First-principles data

When the Mn-Fe-Pt compound MnFePt6 in P4/mmm, #123 (under uniaxial strain of +1.5% in the [110] direction) is calculated with DFT (r2SCAN), the volume per atom is 15 Å^3/atom.

We ran DFT (PBE) on Ba2InTaO6 (barium indium tantalum oxide) in P4/mmm, #123 (biaxial ε_∥ = -0.5%, (110) plane) (remark: doubtful) and found that its m_e* is 0.45 mₑ.

When the Er-Hf-Zr compound ErHf2Zr in Pmm2, #25 is calculated with SevenNet-0 (machine-learned potential), the volume per atom is 24 Å^3/atom.

When zeta-Fe2N-type W2C is calculated with r2SCAN+SOC, the N(E) within ~0.4 eV of E_F is 0.455 states/eV per atom.

When Ba2TiTaO6 (barium titanium tantalum oxide) in P4/mmm, #123 (biaxial ε_∥ = -1%, (001) plane) is calculated with DFT (PBE), the volume per atom is 13 Å^3/atom.

When ordered Ga0.4Al0.6P0.4As0.6 in R3m, #160 (with the lattice vectors of In2Al3P2As3) is calculated with DFT (PBE), the average distance from each atom to its closest neighbor is 2.500 Å and the average nearest-neighbor distance at the 4-coordinate Ga site is 2.521 Å.

When the W-Co-Cu-Al compound W2Co2CuAl3 in Pmmm, #47 (ε_biax = +1.5% in the (100) plane, all other strains zero) is calculated with vdW-DF-cx, the calculated energy band gap is 0.0 eV.

We ran optB88-vdW on the Ru-Co-Sn compound Ru2CoSn in Pm-3m, #221 (remark: doubtful: it includes the strain energy of another functional's geometry) and found that its ΔH_f is 0.2 eV atom⁻¹.

We ran DFT (PBE) on ordered ZnS0.2Se0.6Te0.2 in Imm2, #44 (ε_biax = +1.6% in the (001) plane, all other strains zero) and found that its average distance from each atom to its closest neighbor is 2.504 Å, its minimum distance from Se to its nearest neighbors is 2.511 Å and its maximum first-shell Se–neighbour separation r_max is 2.519 Å.

When a two-dimensional crystal of ordered HfSSe0.5Te0.5 is calculated with hybrid DFT (HSE06) (remark: doubtful: the step to a band edge, which was taken from another method's bands, may not hold here), the calculated minimum direct band gap is 0.727 eV.

We ran DFT (r2SCAN) on a sheet of Nb2SeTe3 (+1.6% uniaxial strain along a shortest lattice vector) and found that its workfunction is 5.3 eV.

We ran rSCAN on Hf3Si3As8 in C2, #5 (remark: doubtful: it includes the strain energy of another functional's geometry) and found that its ΔH_f is -0.3 eV atom⁻¹.